Q: What does r2SCAN, with a whole hole give for cation-ordered wurtzite Zn3WN4 (element: N, hole: whole)?
A: The energy of the first inflection in the nitrogen K-edge XANES in the full core-hole (FCH) approximation is 398.0 eV, the N K-edge first-peak energy with a full core hole is 398.5 eV, the σ_abs at the first N K-edge XAS peak (FCH) is 1.391 Mb and the photon energy of the most intense N 1s NEXAFS resonance with a full core hole is 400.2 eV.